DFT results

CsAg2AuS2 (C2/c)
functional: r2SCANh
theoretical smallest direct gap: 2.818 eV